DFT results

| compound | space group | system | theory | result |
|---|---|---|---|---|
| Na2Rh | Fm-3m | - | GGA-PBEsol | frequency of the lowest Γ-point optical mode (negative values denote imaginary frequencies) 151.3 cm^-1 |
| Zn₃Ni₂Zr | #191 | - | HSE | frequency of the lowest Γ-point optical mode (negative values denote imaginary frequencies) 34.25 cm^-1 |
| Al₂In₂SbAs₃ | #115 | +0.75% [001] uniaxial strain | r²SCAN | frequency of the lowest Γ-point optical mode (negative values denote imaginary frequencies) 39.77 cm^-1 |
| Mo₂Si | #140 | sheared by +5.4% between the [100] and [001] axes | r²SCAN | frequency of the lowest Γ-point optical mode (negative values denote imaginary frequencies) 138.7 cm^-1 |
| Al₅RuTi₂ | #65 | - | GGA-PBEsol | frequency of the lowest Γ-point optical mode (negative values denote imaginary frequencies) 114.1 cm^-1 |
| Ni₂LaGe₂ | #139 | - | HSE | frequency of the lowest Γ-point optical mode (negative values denote imaginary frequencies) 31.82 cm^-1 |
| matlockite-type BaFBr | - | - | r²SCAN | frequency of the lowest Γ-point optical mode (negative values denote imaginary frequencies) 75.83 cm^-1; average lattice thermal conductivity at room temperature 2.456 W/(m K); phonon thermal conductivity perpendicular to the c-axis at room temperature 2.755 W/(m K); lattice contribution to the c-axis thermal conductivity at room temperature 1.857 W/(m K); isotropic average of the lattice thermal conductivity tensor at room temperature in the absence of isotopic disorder 2.473 W/(m K) |
| Sn₃Zn₄GeN₈ | #1 | at 15 gigapascals | PET-OMat-S+D3(BJ) (machine-learned potential) | frequency of the lowest Γ-point optical mode (negative values denote imaginary frequencies) 89.61 cm^-1 |
| In₂Pt | #225 | +1.2% biaxial strain parallel to (111) | PET-OMAD-S (machine-learned potential) | frequency of the lowest Γ-point optical mode (negative values denote imaginary frequencies) 131.0 cm^-1 |
| V₂W₄CN₅ | #156 | - | GGA-PBEsol | frequency of the lowest Γ-point optical mode (negative values denote imaginary frequencies) 58.75 cm^-1; phonon contribution to the basal-plane electrical resistivity at room temperature 20.57 μΩ-cm; ρ_c (phonon-limited, 300 K) 279.9 μΩ-cm; electron-phonon interaction constant lambda 0.603; mean free path of electrons at room temperature 4.580 nm |
| Zr₃Ba₄O₁₀ | #139 | - | r²SCAN | frequency of the lowest Γ-point optical mode (negative values denote imaginary frequencies) 55.75 cm^-1 |
| Hg₃BeS₂Se₂ | #42 | +2% biaxial strain parallel to (001) | r²SCAN | frequency of the lowest Γ-point optical mode (negative values denote imaginary frequencies) 22.83 cm^-1 |